| crystal | symmetry | functional | remark | atomic volume [Å^3/atom] |
|---|---|---|---|---|
| Co2Cu2Al | I4/mmm | DFT (PBEsol) | - | 11.1 |
| Mg4CdHg5Te10 | C2 | hybrid DFT (HSE06) | - | 34.7 |
| tetragonal Sr4MnRe3Si4 | #121 | HISS | not the ground state | 24.4 |
| monoclinic LaY5As5P | #8 | PET-MAD-S 1.6 (machine-learned potential) | - | 25.1 |
| orthorhombic LaSc2Ga4 | #71 | DFT (r2SCAN) | - | 21.8 |
| monoclinic BaSrCrO4 | #11 | SevenNet-l3i5 (machine-learned potential) | - | 17.7 |
| trigonal Cd2ZnSe3 | #157 | DFT (r2SCAN) | - | 26.7 |
| orthorhombic W6Nb3Mo3Pt4 | #42 | DFT (PBEsol) | - | 15.6 |
| cubic Ta3Nb5 | #229 | r2SCAN+SOC | - | 18.0 |
| tetragonal HfNbAg | #129 | PET-OMat-S (machine-learned potential) | - | 19.1 |
| monoclinic Co5Pt2 | #12 | MACE-MPA-0 (machine-learned potential) | - | 12.5 |
| tetragonal MgLa4Cu | #123 | DFT (PBEsol) | - | 28.6 |